Compound, Symmetry, Method, Result
monoclinic In2Ge2O7, "P2_1/c, monoclinic", DFT (r2SCAN), elastic shear modulus 55 GPa; modulus of elasticity 146 GPa
tetragonal ZnLaPO, "P4/nmm, tetragonal", DFT (r2SCAN), B_0 80 GPa